Simulation summary

Formula & Space group & Case & Method & Remark & Lowest phonon resonance frequency (sharp or broad resonance) in the scattering phase shifts [THz] \\
\hline
zinc-blende BP & F-43m & interstitial Ti, charge +1, 3 unpaired electrons & r²SCAN + T-matrix & not checked against measurements; leaves out scattering by the defect's spin or reorientation & 8.3 \\
α-alumina & - & beryllium substituting for aluminum, charge -1, Be relaxed off the site & PBEsol (partly with r²SCAN force constants) + T-matrix & not checked against measurements; the defect's scattering is probably a little low; a charged defect's resonance can depend on the cell's size & 5.9 \\
silicon (Si) & - & substitutional iodine, charge +1 & HSE06 (partly with r²SCAN force constants) + T-matrix & not checked against measurements; rough, as its electronic state depends on the k-points & 2.1 \\
4H-silicon carbide & P6$_3$mc & vanadium substituting for carbon, 4H polytype, quasi-cubic (k) C site, neutral, 3 unpaired electrons, V relaxed off the site, like an interstitial beside a vacancy & PBEsol (partly with r²SCAN force constants) + T-matrix & not checked against measurements; leaves out scattering by the defect's spin or reorientation; from a small supercell, whose images affect the defect strongly & 5.1 \\
indium phosphide (InP) & - & bismuth substituting for indium, neutral & r²SCAN + T-matrix & not checked against measurements & 1.5 \\
boron nitride (BN) & F$\bar{4}$3m & interstitial molybdenum, neutral & PBEsol (partly with r²SCAN force constants) + T-matrix & not checked against measurements; from a small supercell, whose images affect the defect strongly & 4.9 \\
monoclinic HfO2 & P21/c & Al on Hf's site, charge -1 & PBEsol (partly with r²SCAN force constants) + T-matrix & not checked against measurements; the defect's scattering is probably a little low; a charged defect's resonance can depend on the cell's size; the host's anharmonic force constants fit less well than usual & 4.2 \\
indium gallium zinc oxide (ZnInGaO$_4$) & R3m & lead substituting for indium, ordered model, charge +1 & r²SCAN + T-matrix & not checked against measurements; the defect's scattering is probably a little low; a charged defect's resonance can depend on the cell's size; the real, disordered material conducts heat much less well & 2.2 \\
gallium nitride (GaN) & - & hydrogen substituting for nitrogen, neutral, H relaxed off the site, like an interstitial beside a vacancy & PBEsol (partly with r²SCAN force constants) + T-matrix & not checked against measurements; from a small supercell, whose images affect the defect strongly & 2.7 \\
tetragonal rutile tin dioxide & - & sulfur substituting for oxygen, neutral & r²SCAN + T-matrix & not checked against measurements & 2.9 \\
zinc-blende GeSi & F-43m & Hf on Si's site, ordered model, neutral & HSE06 (partly with r²SCAN force constants) + T-matrix & not checked against measurements; from a small supercell, whose images affect the defect strongly; the real, disordered material conducts heat much less well & 1.7 \\
zinc-blende boron arsenide & - & iron substituting for boron, charge +1 & r²SCAN + T-matrix & not checked against measurements & 3.8 \\
beta-silicon nitride & - & interstitial lithium, charge +1 & PBEsol (partly with r²SCAN force constants) + T-matrix & not checked against measurements; the defect's scattering is probably a little low; a charged defect's resonance can depend on the cell's size; this method makes the pure crystal's conductivity far too high; rough, as an atom is too loosely held to be harmonic & 2.9 \\
wurtzite ZnO & P63mc & Pt on Zn's site, neutral, 2 unpaired electrons, Pt relaxed off the site & r²SCAN + T-matrix & not checked against measurements; leaves out scattering by the defect's spin or reorientation; rough, as an atom is too loosely held to be harmonic & 0.68 \\
zinc-blende GaAs & F-43m & H on As's site, charge -2, H relaxed off the site, like an interstitial beside a vacancy & r²SCAN + T-matrix & not checked against measurements; the defect's scattering is probably a little low; a charged defect's resonance can depend on the cell's size; rough, as an atom is too loosely held to be harmonic & 0.87 \\
diamond (carbon) & - & interstitial aluminum, charge -1 & HSE06 (partly with r²SCAN force constants) + T-matrix & not checked against measurements; from a small supercell, whose images affect the defect strongly & 10 \\
aluminum nitride (AlN) & - & interstitial oxygen, charge -2 & PBEsol (partly with r²SCAN force constants) + T-matrix & not checked against measurements; the defect's scattering is probably a little low; a charged defect's resonance can depend on the cell's size & 4.3 \\
magnesium oxide (MgO) & - & interstitial copper, charge +2, 1 unpaired electron & PBEsol (partly with r²SCAN force constants) + T-matrix & not checked against measurements; the defect's scattering is probably a little low; a charged defect's resonance can depend on the cell's size; leaves out scattering by the defect's spin or reorientation; rough, as an atom is too loosely held to be harmonic; sensitive to a small gap between the defect's levels & 1.7 \\
zinc-blende AlP & F-43m & vacancy on Al's site, charge -3 & PBEsol (partly with r²SCAN force constants) + T-matrix & not checked against measurements; the defect's scattering is probably a little low; a charged defect's resonance can depend on the cell's size; the change in the bonds probably reaches beyond the atoms calculated; a lower structure may have been missed; this charge state may not be the stable one & 4.5 \\
bixbyite In2O3 & Ia-3 & interstitial Fe, charge +2, 4 unpaired electrons & HSE06 (partly with r²SCAN force constants) + T-matrix & not checked against measurements; the defect's scattering is probably a little low; a charged defect's resonance can depend on the cell's size; leaves out scattering by the defect's spin or reorientation; rough, as an atom is too loosely held to be harmonic; rough, as it relaxed to another structure than r2SCAN's; that move may be an artifact of one k-point & 1.2 \\
gallium antimonide (GaSb) & - & yttrium substituting for gallium, neutral, Y relaxed off the site, like an interstitial beside a vacancy & r²SCAN + T-matrix & not checked against measurements & 1.2 \\
indium nitride (InN) & - & molybdenum substituting for indium, charge +3 & PBEsol (partly with r²SCAN force constants) + T-matrix & not checked against measurements; the defect's scattering is probably a little low; a charged defect's resonance can depend on the cell's size; the change in the bonds probably reaches beyond the atoms calculated; from a small supercell, whose images affect the defect strongly; the host's gap nearly or wholly closes in this functional & 5.5 \\
zinc-blende AlAs & F-43m & vacancy on Al's site, charge -3 & HSE06 (partly with r²SCAN force constants) + T-matrix & not checked against measurements; the defect's scattering is probably a little low; a charged defect's resonance can depend on the cell's size; the change in the bonds probably reaches beyond the atoms calculated; a lower structure may have been missed; this charge state may not be the stable one & 3.2 \\
indium arsenide (InAs) & - & molybdenum substituting for indium, charge +1, 2 unpaired electrons & r²SCAN + T-matrix & not checked against measurements; the defect's scattering is probably a little low; a charged defect's resonance can depend on the cell's size; leaves out scattering by the defect's spin or reorientation; the host's gap nearly or wholly closes in this functional & 2.3 \\